trigonal NaInRuH₆ [#149]
functional: PBEsol
elastic Debye temperature θD: 300.4 K

rhombohedral Cd₂Zn₂S₃Te [#160]
functional: SOGGA
volume per atom: 24 Å³ per atom

monoclinic K₂AcScSe₄ [#10], on the lattice of K2AcYSe4
functional: DSH
calculated band gap: 3.6 eV

Cu2HgPbS2Se2 [Fmm2]
functional: PBEsol
density of states within about 0.2 eV of the Fermi energy: 0.303 states/eV per atom
VRH shear modulus G: 18.15 GPa
Hill-averaged Young's modulus: 49.71 GPa
Voigt-Reuss-Hill Poisson ratio ν_VRH: 0.369
longitudinal wave velocity of the polycrystalline aggregate: 3.599 km/s
polycrystalline transverse sound velocity: 1.638 km/s

BaSr2ZrAl2O9 [P-3m1]
functional: MACE-MPA-0 (machine-learned potential)
elastic stiffness constant C44: 68.89 GPa
maximum zone-centre vibrational frequency of the computational cell: 704.4 1/cm
excess enthalpy over a mechanical mixture of P3̄m1 Sr₃ZrAl₂O₉ and P3̄m1 Ba₃ZrAl₂O₉: 7.036 meV atom⁻¹
Voigt-Reuss-Hill Poisson ratio ν_VRH: 0.300
longitudinal wave velocity of the polycrystalline aggregate: 6.686 km/s
polycrystalline transverse sound velocity: 3.574 km/s

rhombohedral Mo₃W₃Pt₂ [#155]
functional: r²SCAN
remark: doubtful
density of states within about 0.2 eV of the Fermi energy: 0.956 states/eV per atom

monoclinic KTlPdCl₃Br [#6]
functional: vdW-DF-cx
maximum zone-centre vibrational frequency of the computational cell: 321.5 1/cm
excess enthalpy over a mechanical mixture of Amm2 Tl₂PdCl₃Br and Amm2 K₂PdCl₃Br: 1.383 meV atom⁻¹

orthorhombic Zn₆SeSTe₄ [#23], -2.4% biaxial strain in the (010) plane, other dimensions held
functional: r²SCAN+rVV10
total energy per atom referenced to zero strain: 13.42 meV atom⁻¹
mean in-plane stress σ∥ (positive = tensile): -4.075 GPa

monoclinic BiBr₃ (bismuth bromide) [#12]
functional: PBE0
calculated minimum direct band gap: 4.157 eV

rhombohedral MgCdS₂ [#160]
functional: revTPSS
volume per atom: 24 Å³ per atom

tetragonal Pb₂ScNbO₆ (lead scandium niobate) [#123]
functional: r²SCAN
remark: without LO-TO splitting
highest Γ-point phonon frequency: 751 1/cm

monoclinic Ta₂WNbC₂ [#6]
functional: r²SCAN
bulk resistivity at room temperature: 18 uOhm cm

rhombohedral NiSnO₃ (nickel stannate) [#148], -2.25% uniaxial strain along [11-20]
functional: MGGAC
magnetic moment per atom: 0.4 μ_B/atom

BiSc2AlN4 [Pmmm]
functional: r²SCAN
heat of formation: -1.0 eV atom⁻¹

triclinic IrGeSe₄ [#2]
functional: r²SCAN+D3(BJ)
density of states within about 0.4 eV of the Fermi energy: 0.592 states/eV per atom
maximum zone-centre vibrational frequency of the computational cell: 233.6 1/cm

B2 CoFe [#221]
functional: GW (G₀W₀@PBEsol)
calculated band gap: 0.0 eV
observed: CoFe (phase not stated): band gap 0 eV (metallic, no gap)

tetragonal TaTiRh₄Al₆ [#139]
functional: mBEEF
heat of formation: -1.0 eV atom⁻¹

NiAs-type BaO [P63/mmc]
functional: HSE06
calculated minimum direct band gap: 3.869 eV
observed: BaO (NaCl type, Fm-3m): smallest direct gap 3.98 eV (single crystal, 2 K, direct gap at X point)

orthorhombic TaTi₂W₃ [#38]
functional: PET-OMAD-S (machine-learned potential)
heat of formation: -0.1 eV atom⁻¹

rhombohedral ZrTi₂Se₆ [#148]
functional: PBEsol+DMFT
calculated band gap: 0.0 eV

MnRh2Ga [Fm-3m], -0.75% uniaxial strain along [001]
functional: HSE06
volume per atom: 14 Å³ per atom

RuCoGa2 [P4/mmm]
functional: PET-OMat-S (machine-learned potential)
volume per atom: 13 Å³ per atom

monoclinic Ga₃BN₂P₂ [#6]
functional: PET-OMat-S (machine-learned potential)
K0: 120 GPa

tetragonal ZnMnP [#129]
functional: LDA
remark: doubtful: it relaxed to a cell whose proportions differ from the given one's by over 8%
density of states within about 0.2 eV of the Fermi energy: 0.674 states/eV per atom
spin polarisation of the electronic states near the Fermi level: -10.99 %
largest local magnetic moment (spin contribution): 0.280 μB

monoclinic MgAgSe₂O₆ [#12]
functional: PBEsol
density of states within about 0.2 eV of the Fermi energy: 0.237 states/eV per atom

C49 zirconium disilicide, -3% biaxial strain in the (001) plane
functional: LDA
remark: without LO-TO splitting
highest Γ-point phonon frequency: 454 1/cm

tetragonal In₂PAs [#115]
functional: PBE0
calculated minimum direct band gap: 1.499 eV

tetragonal TaRhCoMn [#119]
functional: MACE-MPA-0 (machine-learned potential)
heat of formation: -0.3 eV atom⁻¹

rhombohedral In₄GaN₂Sb₃ [#160]
functional: TM
density of states within about 0.2 eV of the Fermi energy: 0.196 states/eV per atom

orthorhombic BaTiMnP₂O [#47]
functional: PBEsol
frequency of the lowest Γ-point optical mode (negative values denote imaginary frequencies): -149.1 1/cm

cubic Zr₃TiC [#221]
functional: WC
density of states within about 0.2 eV of the Fermi energy: 1.211 states/eV per atom

trigonal In₂GaN₂As [#156]
functional: LDA+SOC
density of states within about 0.2 eV of the Fermi energy: 0.087 states/eV per atom